{"formula": "BaNi2AsP", "sg": "P4/nmm", "xc": "r2SCAN meta-GGA", "volume [Å³/atom]": 19.2}